{"compound": "H–Si(100)(2×1) with one Si–H bond per dimer atom", "system": "band of the antisymmetric C-H stretch of CH3 bonded to O (mixed with the symmetric C-H stretch of CH3 bonded to C; 2 modes per cell) at the reacting site after the step Si-H* + Hf(MeCp)2Me(OMe) → Si-Hf(MeCp)2(OMe)* + CH4, 1.2 nm² cell", "method": "r2SCAN+rVV10", "remark": "the product may have lower forms", "mean bond length ⟨r⟩ of the stretching bonds [Å]": 1.097, "longitudinal Cartesian force constant between the bonded atoms [eV/Å²]": 28.3}
{"compound": "reaction Cu(C2H4)* → Cu* + C2H4* on Al/Cu-terminated η2-CuAl(001) (axes b < c < a)", "method": "harmonic transition-state theory on optB88-vdW//rev-vdW-DF2", "remark": "the same calculation in rev-vdW-DF2 missed its lab check on barriers", "base-10 logarithm of the forward reaction rate constant in s⁻¹ at 200 °C": 7.5, "base-10 logarithm of the forward reaction rate constant in s⁻¹ at 300 °C": 8.3, "base-10 logarithm of the forward reaction rate constant in s⁻¹ at 400 °C": 8.9, "lg(k_rev/s⁻¹) at 300 °C, site-normalised, unit coverages": 5.8}
{"compound": "hexagonal AlN", "space_group": "P63mc", "system": "Ni substituting for Al at an a-type threading edge dislocation (TED), Burgers vector 1/3⟨11-20⟩, line along [0001], glide plane (1-100), core structure: 4 ring, one defect per 10.0 Å of line", "method": "DFT (r2SCAN)", "nearest-neighbor distance of Ni in bulk, q = -1 [Å]": 2.00, "net charge on the nickel atom from Löwdin population analysis, for the bulk defect with total charge -1 [e]": 1.26, "local magnetic moment of Ni in the bulk host, charge state -1 (Hirshfeld partitioning) [Bohr magnetons]": 1.59}
{"compound": "polar-face SiO2/4H-SiC interface with a hollow-site C adatom dangling bond backed by three Si (model 3)", "system": "0.5 Å into the amorphous SiO2 from interface 1, the Si face, (0001), of 4H-SiC against SiO2, total charge 0, reaction: C• + H2 → C-H + H", "method": "RPBE", "remark": "one path at one site in one model; the products have a lower arrangement; no saddle lies above both ends; the same calculation in HSE06 missed its lab check", "reverse barrier [eV]": 0.27}
{"compound": "4H-SiC", "space_group": "P63mc", "system": "Rh atom occupying a C lattice site, 4H polytype, quasi-cubic (k) C site, charge -1, Rh relaxed off the site, no free-carrier scattering, averaged over directions", "method": "r2SCAN + T-matrix and Boltzmann transport", "remark": "this method missed its lab check on dopants that give free carriers; the defect's scattering is probably a little low", "critical defect concentration for a 10% drop in κ_L at 300 K [per cm³]": 1.2e+18, "critical defect concentration for a 50% drop in κ_L at 300 K [per cm³]": 3.3e+19}
{"compound": "substrate-free ZrO2 film 6 cation layers thick, cut parallel to the (001) plane of the monoclinic P21/c crystal", "system": "2×1 cell, bare, doped with 2 N for O and 1 O vacancy per 54 Å² cell, dopants in the second cation layer", "method": "PBEsol on r2SCAN+rVV10 geometries", "remark": "the same calculation in r2SCAN+rVV10 missed its lab check; includes a move of the O vacancy to the surface; the doped film is only metastable with the dopants in the middle", "energy of segregation from the center of the slab (negative if exothermic) [eV per N]": -0.211}
{"compound": "bare (100) surface of MgO", "system": "band of the umbrella of CH3 bonded to N (mixed with the antisymmetric deformation of CH3 bonded to Si; 2 modes per cell) at the reacting site after the step SiMe3(NMe2) → SiMe3* + NMe2*, 1.4 nm² cell", "method": "r2SCAN+rVV10", "remark": "such values missed their lab check in r2SCAN+rVV10; the product may have lower forms", "min. harmonic freq. in the band [cm⁻¹]": 1393, "harmonic frequency ω of the band's highest-frequency mode [cm⁻¹]": 1425}
{"compound": "amorphous oxide with a metal composition of In:Ga:Zn = 2:1:1", "system": "O atom (bonded to 2 In and 1 Ga; to 3 In and 1 Ga without the defect; 3.45 Å from the defect) at an O vacancy with one H 2.3 Å away (charge -1; as H on metal; the missing O was bonded to 1 In and 2 Ga; the metals nearest to the vacant site are Ga at 1.7 Å, In at 1.7 Å, Ga at 2.2 Å, Zn at 3.2 Å and In at 3.2 Å)", "method": "LAK on r2SCAN geometries", "remark": "such values missed their lab check; a learned potential made the glass; it may ionize in a larger cell; metals trap two of the electrons, and in HSE06 such forms are almost never as stable as charge +1; the sign means little, as η is near 1", "oxygen-17 quadrupolar coupling C_Q [MHz]": 4.12}
{"compound": "the reaction BH3* → BH2* + H* on Rh(211) precovered with 5.6 Cl per nm²", "system": "1.07 nm² cell", "method": "harmonic transition-state theory on optB88-vdW//rev-vdW-DF2", "remark": "the same calculation in rev-vdW-DF2 missed its lab check on clean surfaces' barriers; any barrier to entering the layer is left out", "log10 of the probability of reaction per impinging gas molecule at 300 °C, provided the layer does not block it": 0.0}
{"compound": "gaseous GeMe2Cl", "system": "name: chlorodimethylgermanium", "method": "binary-encounter-Bethe (BEB) theory on G0W0 levels//ωB97X-D3(BJ)", "remark": "not checked against measurements", "electron impact energy at maximum σ_ion [eV]": 66}
{"compound": "cubic La2O3", "space_group": "Ia-3", "system": "Ag atom occupying a La lattice site, on the 24d site with 6 O neighbours at a mean 2.45 Å", "method": "DD-RSH-CAM", "remark": "a charge may not be stable", "0–0 transition energy for electron capture starting from charge state -1 [eV]": 3.86, "relaxation energy E_rel (electron capture, initial charge -1) [eV]": 1.62, "avg. phonon energy (e⁻ capture at q = -1) [meV]": 52, "S (Huang–Rhys, lower bound) for e⁻ capture at q = -1": 31.4, "classical barrier for nonradiative electron capture in the -1 charge state [eV]": 0.77, "emission peak energy for radiative electron capture in charge state -1 [eV]": 2.24}
{"compound": "unbroken Si–Si bond near the interface of SiO2 with relaxed Si0.5Ge0.5(001)", "system": "0.7 Å into the Si0.5Ge0.5 from interface 2, at a site bonded to 1 Ge + 1 O + 2 Si, Fermi level at the VBM of Si0.5Ge0.5", "method": "HISS", "remark": "one site in one model; not checked against measurements", "formation energy from the neutral site as built, charge 0 [eV]": 0.00}
{"compound": "dissociation of adsorbed AlH(dmap) into adsorbed AlH and adsorbed dmap on Ni(111)", "system": "dmap: 1-dimethylamino-2-propoxide", "method": "rev-vdW-DF2", "remark": "DFT didn't follow the whole path", "transition-state Al–N bond length for the bond being broken [Å]": 3.37, "abs(ν_imag) at the TS, rigid slab [cm⁻¹]": 48, "total net Bader charge of the adsorbed species in the TS geometry [e]": 0.56, "ZPVE correction to the forward barrier height [eV]": -0.05}
{"compound": "monoclinic HfO2(-111) with hydroxyl coverages of 2.3 OH/nm² (terminal) and 2.3 OH/nm² (bridging)", "system": "reaction O-AlMe(OiPr)* + H2O → O-Al(OH)(OiPr)* + CH4 (co-reactant's ligand exchange; following O-H* + AlMe2(OiPr) → O-AlMe(OiPr)* + CH4; the grafted Al is bonded to one O and one OH of the surface), 1.31 nm² cell", "method": "transition-state theory on r2SCAN+rVV10", "remark": "this method missed its lab check on barriers; a higher saddle may lie on the way; the barrier may be largely the molecule's release from another site", "decadic logarithm of the rate per available site in 1/s, from the gas phase over the barrier, at 1 Torr and 400 °C": -1.1, "log10 of the rate coefficient in s⁻¹ for crossing the barrier out of the adsorbed state at 100 °C": -9.8, "log10 of the rate coefficient in s⁻¹ for crossing the barrier out of the adsorbed state at 200 °C": -5.1, "log10 of the rate coefficient in s⁻¹ for crossing the barrier out of the adsorbed state at 300 °C": -2.0, "log10 of the rate coefficient in s⁻¹ for crossing the barrier out of the adsorbed state at 400 °C": 0.1}
{"compound": "aqueous cleavage of the Si-O bond of SiH2(SiH3)-OH (a cluster model of silicon) by water (helped by H3PO4)", "system": "3 further explicit waters, etchant at 1 mol/L, associative path", "method": "ωB97M-V/SMD//B3LYP-D4", "remark": "this method missed its lab check", "ΔG of the reactant complex vs. separated reactants (25 °C) [kJ mol⁻¹]": 25.9, "G_rel of the intermediate (adduct, 25 °C, separated reactants as reference) [kJ mol⁻¹]": 62.4, "Gibbs energy of the Si–O cleavage/H-transfer transition state TS2 at 25 °C relative to the reactants at infinite separation [kJ mol⁻¹]": 62.5, "relative Gibbs energy of the post-reaction complex (25 °C, separated reactants as zero) [kJ mol⁻¹]": 19.6}
{"compound": "hydroxylated α-Al2O3 (0001) facet with bridge-bonded OH at a surface concentration of 15.3/nm²", "system": "surface O atom (bonded to 2 Al, and to Hf of the adsorbate; level with the adsorbate-free surface's top heavy atom; one of 2 alike) beside the adsorbed product of the step O-H* + O-Hf(OH)3* → (O)2Hf(OH)2* + H2O (earlier: HfCl4 binds at O-H and loses Cl as HCl, then H2O replaces the grafted group's Cl with OH, releasing HCl (three times)), coverage 0.73 per nm²", "method": "PBEsol ΔSCF on r2SCAN+rVV10 geometries", "remark": "its lab check passed, but had no case like this; the product may have lower forms", "O 1s binding energy (referenced to the vacuum level of the adsorbate-free surface, calibrated to one measured line) [eV]": 534.21, "E_B(O 1s) − E_B(substrate O 1s) [eV]": -0.13}
{"compound": "hexagonal Ru", "space_group": "P63/mmc", "system": "suspended (0001)-oriented film, 2.99 nm in thickness,, 14 atomic layers, with 7.9 H atoms/nm² adsorbed in an ordered layer on the top face, 300 K, current along [11-20], by projection on atomic spheres", "method": "DFT (r2SCAN)", "G_layer/G_total (ballistic, layer 6 from the top) [%]": 6.8, "G_layer/G_total (ballistic, layer 7 from the top) [%]": 7.2, "G_layer/G_total (ballistic, layer 8 from the top) [%]": 7.1, "G_layer/G_total (ballistic, layer 9 from the top) [%]": 6.8, "G_layer/G_total (ballistic, layer 10 from the top) [%]": 7.0, "G_layer/G_total (ballistic, layer 11 from the top) [%]": 7.0}
{"compound": "amorphous In-Ga-Zn oxide (In:Ga:Zn = 3:2:1)", "system": "Ga atom (bonded to 4 O; 3.45 Å from the defect) at an O vacancy holding one H (charge -1; as H on metal; the missing O was bonded to 1 In and 2 Ga; nearest metals Ga at 1.8 Å, In at 2.4 Å, Ga at 2.8 Å, In at 3.4 Å and Ga at 3.5 Å)", "method": "DFT (r2SCAN)", "remark": "such values missed their lab check; a learned potential made the glass; it may ionize in a larger cell; metals trap two of the electrons, and in HSE06 such forms are almost never as stable as charge +1", "⁷¹Ga quadrupole coupling constant (C_Q) [MHz]": -9.5, "asymmetry η_Q of the quadrupole coupling tensor": 0.85}
{"compound": "Pt(111)-supported Sn3 cluster", "system": "lowest heaped or upright form", "method": "r2SCAN+rVV10", "remark": "the program warned about an electronic state", "shortest Sn-Sn bond length in the cluster [Å]": 2.89, "shortest distance to a surface Pt atom [Å]": 2.59, "cluster charge by Bader (QTAIM) partitioning [e]": 1.52, "cluster-projected net spin moment, Hirshfeld scheme [Bohr magnetons]": 0.8, "adhesion energy relative to the free cluster frozen in its supported geometry (positive = bound) [eV]": 7.65}
{"compound": "SiHCl3 on hydroxylated bixbyite In2O3(111) with 3.4 bridging OH per nm²", "system": "coverage 0.56 per nm², reacted: split into SiCl3 (on O) and H (on O), 1 Si-H bond opened", "method": "r2SCAN+rVV10", "remark": "not checked against measurements; electrons probably enter the slab's conduction band, so it's sensitive to the cell and method; other products may be lower", "E_ads for reactive adsorption from the gas phase (negative if exothermic) [eV]": -1.45}
{"compound": "clean Ir(111) surface", "system": "band of the Ru-O stretch of O bonded to Ru (one mode per cell) at the reacting site after the step RuO4 → RuO3* + O*, 1.0 nm² cell", "method": "rev-vdW-DF2", "remark": "not checked against measurements; the product may have lower forms", "I_IR per cell (E ⊥ surface) [km/mol]": 67}
{"compound": "PtAl2", "space_group": "Fm-3m", "system": "free-standing 1.14 nm diameter [110] nanowire, 25 atoms per repeat, as Al16Pt9", "method": "DFT (r2SCAN)", "remark": "this method missed its lab check on elements' work functions", "Φ [eV]": 4.28}
{"compound": "binding of C2H2O4 to aqueous [As(C2O4)(OH)4]⁻, giving [As(C2O4)2(OH)2]⁻ with release of 2 H2O", "system": "ligand, in any protonation state: oxalate", "method": "ωB97M-V/C-PCM//B3LYP-D4 with no outer waters", "remark": "not checked against measurements, and ωB97M-V/SMD's mean absolute error on binding constants is 9.3 log units", "base-10 logarithm of the equilibrium constant at 25 °C": 3.8}
{"compound": "amorphous oxide with a metal composition of In:Ga:Zn = 5:1:6", "system": "Zn atom (bonded to 5 O; to 6 O without the defect; 2.67 Å from the defect) at an O vacancy holding one H (charge +1; as H on metal; the missing O was bonded to 2 In and 2 Zn; nearest metals In at 1.8 Å, In at 2.1 Å, Zn at 2.4 Å, Zn at 2.7 Å and Zn at 2.9 Å)", "method": "DFT (r2SCAN)", "remark": "such values missed their lab check; a learned potential made the glass; includes a lasting rearrangement of the glass", "⁶⁷Zn quadrupole coupling C_Q (eQV_zz/h) [MHz]": -20.4, "asymmetry η_Q of the quadrupole coupling tensor": 0.81}
{"compound": "aqueous-phase deprotonation [Cu(C3H4N2)2(H2O)4]²⁺ → [Cu(C3H4N2)2(OH)(H2O)2]⁺ + H⁺ + H2O", "system": "ligand, in any protonation state: imidazole", "method": "ωB97M-V/C-PCM//B3LYP-D4 with no outer waters and a literature proton hydration energy", "remark": "the same calculation in ωB97M-V/SMD missed its lab check", "−log₁₀ K_a (T = 25 °C)": 4.3}
{"compound": "HfZrO4", "space_group": "Pc", "system": "Y on Zr's site, net spin 1 μB at charge 0 and 0 μB at charge -1", "method": "HISS", "remark": "the same atoms are lower as another defect", "configuration-coordinate difference ΔQ between the q = 0 and q = -1 equilibrium geometries [amu^½ Å]": 3.32, "ΔR_max between charge states 0 and -1 [Å]": 0.17}
{"compound": "an O vacancy near the interface of amorphous HfO2 on monolayer WSe2", "system": "2.0 Å into the amorphous HfO2 from interface 1, at a site bonded to 3 Hf", "method": "HSE06+D3(BJ)", "remark": "one site in one model; the defect moves or rebonds away from this site; includes a wider rearrangement of the stack; a lower structure may be missing; this method missed its lab check", "Hubbard U of the defect level, U_eff, with q = +1 as the middle charge state [eV]": -0.47}
{"compound": "amorphous Ta2O5", "system": "reaction Ta-O + H2S → Ta-SH + H-O of one molecule with one Ta-O bond, at one 1.9 Å bond picked as typical, with the attacked Ta bonded to 6 O, and the leaving O to 2 Ta at an angle of 141° to the bond", "method": "r2SCAN on r2SCAN+rVV10 geometries", "remark": "not checked against measurements; a learned potential made the glass; other bonds change too; the search is unsure in glasses with a metal", "E(pre-reaction complex) − E(empty glass) − E(free molecule) [eV]": 2.12}
{"compound": "NH2/OH/NH-terminated a-Si2N2O (1.7, 3.4 and 3.4 groups/nm², respectively)", "system": "etch step (*N)(*O)2Si(NH2) + HF(g) → (*O)2SiF(NH2) + *NH (HF breaking the Si-N back bond), at the Si that starts bonded to O at 1.63, O at 1.64, N at 1.71 and N at 1.72 Å, whose 1.72 Å bond breaks, 1.18 nm² cell", "method": "HSE06-D3(BJ)//r2SCAN+rVV10", "remark": "its edge-sharing tetrahedra may be unusually reactive; one patch of a glass that a learned potential made; one site of one small amorphous model; the surface is metastable, as it has a lower form", "calculated electronic band gap of the product-adsorbed thin slab, with surface states included [eV]": 5.14}
{"compound": "amorphous oxide of Ga and Zn in the atomic ratio 5:1", "system": "O atom (bonded to 2 Ga and 1 Zn; 3.76 Å from the defect) at an O vacancy holding one H (charge +1; as H on metal; the missing O was bonded to 3 Ga; nearest metals Ga at 1.8 Å, Ga at 2.1 Å, Ga at 2.9 Å, Ga at 3.1 Å and Ga at 3.7 Å)", "method": "LAK on r2SCAN geometries", "remark": "such values missed their lab check; a learned potential made the glass; includes a lasting rearrangement of the glass", "oxygen-17 quadrupolar coupling C_Q [MHz]": 5.73}
{"compound": "cubic BN", "space_group": "F-43m", "system": "N PKA, bonded to 4 B, 184-atom cell at 0 K, kicked along [0.32 -0.48 1], 26° from pointing at a bonded neighbour, on a line that passes 0.6 Å from the N atom 4.4 Å ahead, one trajectory after a recoil of 56.3 eV", "method": "DFT (r2SCAN)", "remark": "not checked against measurements", "stored defect energy after relaxation [eV]": 15.37}
{"compound": "polar Pca2₁ HfO2 containing Al on 12.5% of cation sites together with compensating O-site vacancies on 3.12% of O sites", "system": "clamped to the polar phase's (111) plane at 0% biaxial strain, in its own lowest orientation, one quasi-random Hf28Al4O62 cell", "method": "r2SCAN+rVV10", "mean Bader net atomic charge on aluminum [e]": 2.59, "mean Bader net atomic charge on hafnium [e]": 2.72, "mean Bader net atomic charge on oxygen [e]": -1.40}